{"formula": "trigonal SnGe₃O₈", "sg": "P3₂21", "case": "temperature: 300, mass of: Sn, mass: 28.1", "xc": "Boltzmann equation in r²SCAN, with Sn's mass set to 28.1", "coherence fraction κ_C/(κ_P + κ_C) at 300 K from r2SCAN BTE calculations with one element's mass modified [%]": 18.00, "r2SCAN BTE 4ph share of heat-carrying phonon scattering at T = 300 K with mass substitution on one element [%]": 24.0, "phonon MFP at 50% κ_L accumulation at 300 K from the r2SCAN BTE with the atomic mass of one element modified [nm]": 32.4, "κ_L along a at 300 K (BTE, r2SCAN, one element's mass modified) [W m⁻¹ K⁻¹]": 2.09, "κ_l,b (300 K, BTE, r2SCAN, mass substitution on one element) [W m⁻¹ K⁻¹]": 2.09, "c-axis lattice thermal conductivity at 300 K from the Boltzmann transport equation in r2SCAN with the atomic mass of one element altered [W m⁻¹ K⁻¹]": 4.69}
{"formula": "orthorhombic Ta₃O₈", "sg": "Pmma", "xc": "Meep, on r²SCAN", "365 nm extinction ratio as a wire-grid polarizer [dB]": 0.5, "TM transmittance of the wire-grid polarizer at 365 nm [%]": 96}
{"formula": "orthorhombic CuNa₂As", "sg": "Cmcm", "xc": "ensemble Monte Carlo (on r²SCAN's valleys corrected by HSE06)", "remark": "with imaginary phonons left out", "mean electron velocity over the first 50 nm of travel (E = 100 kV/cm) [10⁷ cm/s]": 1.92, "electron drift velocity v_d at E = 100 kV/cm [10⁷ cm/s]": 0.86}
{"formula": "Bi3V16O32", "sg": "P1", "xc": "r²SCAN+U", "bulk modulus [GPa]": 151}
{"formula": "cubic TiZrPb₂O₆(211) slab", "sg": "Fm3̄m", "xc": "r2SCAN", "surface formation energy [J/m²]": 0.95}
{"formula": "CsCl-type PdSc", "xc": "isotropic Eliashberg theory in r²SCAN", "isotropic Eliashberg T_c (r2SCAN, SOC-corrected where applicable) [K]": 0.0}
{"formula": "rhombohedral RuCu₃O₆", "sg": "R3̄", "xc": "r2SCAN", "E_f [eV/atom]": -0.76}
{"formula": "orthorhombic Ni₃CuO₄", "sg": "Cmmm", "xc": "r²SCAN+U", "fraction of the positive contribution to thermal expansion canceled by modes with negative Grüneisen parameters at 300 K (r2SCAN+U) [%]": 0.00, "average linear thermal expansivity at T = 300 K from a full QHA calculation with r2SCAN+U [×10⁻⁶ K⁻¹]": 10.8, "tensile modulus × squared mean CLTE (300 K, r2SCAN+U) [J/(m³ K²)]": 25.2}